Computed values

B2H6/hydroxylated m-HfO2(-111), OH density 2.3 nm⁻² terminal and 2.3 nm⁻² bridging, coverage 0.76 per nm², reacted: 1 of its B on 1 O, 2 of its H on 1 Hf, rearranged, and in the adsorbate 1 B-H bond opened / rev-vdW-DF2//r2SCAN+rVV10 (remark: not checked against measurements; other products may be lower) / E_ads for reactive adsorption from the gas phase (negative if exothermic) -1.10 eV
AsH3 on bare tetragonal rutile SnO2(110), coverage 0.78 per nm², reacted: split into AsH2 (on O) and H (on O), 1 As-H bond opened / rev-vdW-DF2//r2SCAN+rVV10 (remark: not checked against measurements; electrons probably enter the slab's conduction band, so it's sensitive to the cell and method; depends on the slab's thickness; other products may be lower) / E_ads for reactive adsorption from the gas phase (negative if exothermic) -2.25 eV
NH on trimethylsilylated α-cristobalite SiO2(101) (2.4 OSiMe3 and 2.4 OH per nm²), coverage 0.61 per nm², reacted: CH4N (with CH3 from the surface, on Si) / r2SCAN+rVV10 (remark: not checked against measurements; one of several forms of this termination; other products may be lower) / E_ads for reactive adsorption from the gas phase (negative if exothermic) -4.44 eV
XeF2 on 2×1-reconstructed Si0.5Ge0.5(100) with both atoms of each dimer capped by one H, coverage 0.82 per nm², reacted: split into Xe (unbound), F (on Si) and F (on Ge), 2 Xe-F bonds opened / ωB97M-V//r2SCAN+rVV10 (remark: not checked against measurements; one random arrangement of the alloy; other products may be lower) / E_ads for reactive adsorption from the gas phase (negative if exothermic) -6.37 eV